{"compound": "wurtzite GaN", "system": "point defect Si_N, charge 0, spin 1/2, about C1 symmetry, nucleus: Ga with 4 N at 1.93 to 1.95 Å, 4.94 Å from the atom with the most spin", "method": "hybrid DFT (HSE06)", "quadrupole coupling eQVzz/h of ⁶⁹Ga [MHz]": -3.81, "field-gradient asymmetry η": 0.87, "net spin on the atom (in its Voronoi cell) [electrons]": 0.005, "net s spin on the atom (in its PAW sphere) [electrons]": 0.001, "net p spin on the atom (in its PAW sphere) [electrons]": 0.004, "net d spin on the atom (in its PAW sphere) [electrons]": 0.001}
{"compound": "β-Ga2O3", "space_group": "C2/m", "system": "Fe on Ga's site, charge +1, spin 2, on the Ga site with 6 O at a mean 2.00 Å, about C1 symmetry, nucleus: Ga with 4 O at 1.82 to 1.90 Å, 3.32 Å from the atom with the most spin", "method": "DD-PBE0 on HSE06 geometries", "remark": "the ground state is unsure", "quadrupole coupling eQVzz/h of ⁶⁹Ga [MHz]": 22.1, "net spin on the atom (in its Voronoi cell) [electrons]": 0.005}